First-principles data

formula; space group; case; functional; remark; result
rhombohedral bismuth selenide; R-3m, rhombohedral; uniaxial [11-20] strain of +2.4%; rVV10; -; lowest q = 0 optical phonon frequency ν_opt (minus sign if imaginary) 38.59 cm-1
ordered CdS0.2Te0.8; I-4, tetragonal; applied [001]–[110] shear of +3.38%; r2SCAN; -; lowest q = 0 optical phonon frequency ν_opt (minus sign if imaginary) 41.29 cm-1
Li5Pt; P-62m, hexagonal; -; PBEsol; -; lowest q = 0 optical phonon frequency ν_opt (minus sign if imaginary) 131.7 cm-1
MgAgAl4; C2/m; +2.4% biaxial strain in the (001) plane, other dimensions held; PET-OMat-S (machine-learned potential); -; lowest q = 0 optical phonon frequency ν_opt (minus sign if imaginary) 64.90 cm-1
Ca6Se8Zr; Fm-3m, cubic; under biaxial strain of -2.4% in the (111) plane; PBEsol; -; "lowest q = 0 optical phonon frequency ν_opt (minus sign if imaginary) 69.59 cm-1; average high-frequency dielectric constant 6.394; long-wavelength refractive index n∞ averaged over polarisation directions 2.529"
magnesium sesquicarbide (Mg2C3); C2/m, monoclinic; under biaxial strain of +3% in the (100) plane; HISS; -; lowest q = 0 optical phonon frequency ν_opt (minus sign if imaginary) 207.7 cm-1
BaScSe2F; P4/mmm; -; PET-MAD-S 1.6 (machine-learned potential); -; "lowest q = 0 optical phonon frequency ν_opt (minus sign if imaginary) 66.41 cm-1; average lattice thermal conductivity at 300 K 4.915 W/m-K; κL perpendicular to c at 300 K 4.038 W/m-K; c-axis component of the lattice thermal conductivity tensor at 300 K 6.669 W/m-K; average κL at 300 K (isotopically pure) 4.971 W/m-K"
TiRu2RhAl2; Cmmm; +2.4% uniaxial strain along [010]; r2SCAN; -; lowest q = 0 optical phonon frequency ν_opt (minus sign if imaginary) 129.7 cm-1
Cu2GeMgSe4; I-42m, tetragonal; uniaxial [001] strain of +3%; r2SCAN; -; lowest q = 0 optical phonon frequency ν_opt (minus sign if imaginary) 62.03 cm-1
Cu2GeSTe2; Imm2, orthorhombic; +3% strain along the [001] axis, no transverse cell relaxation; PET-OMat-S (machine-learned potential); -; lowest q = 0 optical phonon frequency ν_opt (minus sign if imaginary) 54.04 cm-1
NaAu2Cl3; I4/mmm; -; HSE06; doubtful: it relaxed to a cell whose proportions differ from the given one's by over 8%; lowest q = 0 optical phonon frequency ν_opt (minus sign if imaginary) -94.77 cm-1
CsKPH; P3m1; -; HSE06; -; lowest q = 0 optical phonon frequency ν_opt (minus sign if imaginary) 65.27 cm-1